K2AuBi (space group Cmcm) was studied in DFT-HSE06, where its mean atomic volume equals 36.3 Å^3/atom.
ThCr2Si2-type PrCo2Si2 (space group I4/mmm) was studied in DFT-PBE, where its shear modulus G equals 84.8 GPa and its Young modulus equals 209 GPa.
Within DFT-r2SCAN, Rb2Mn2OSe2 (space group I4/mmm) is found to have a mean atomic volume of 23.1 Å^3/atom.
Mn6Fe3Se10 (space group P2) was studied in DFT-r2SCAN (remark: the magnetic order is undecided), where its largest atomic magnetic moment equals 4.04 μ_B, its saturation magnetisation μ_0M_s equals 0.00 T and its ferromagnetic stabilization energy relative to the lowest competing magnetic order equals -347 meV per magnetic atom.